DFT results

Within DFT (r2SCAN), hcp-Ru STGB (11-22)[1-100] with Cr solute (substituting for Ru 1.2 Å from the boundary plane, one solute atom per 0.95 nm²) (remark: this method missed its lab check) is found to have an E_seg relative to a substitutional site in bulk Ru (negative if bound) of -0.07 eV.